Compound	Symmetry	System	Functional	Remark	Result
14H-SiC	-	interstitial sodium	a hydrogen-like model (on r2SCAN's band mass)	a hydrogen-like estimate	donor transition level below the conduction band minimum 0.07 eV; depth of the defect's deepest level from the nearer band edge 0.07 eV
La2Al3Si	Pmm2	-	r²SCAN	-	E_f -0.63 eV atom⁻¹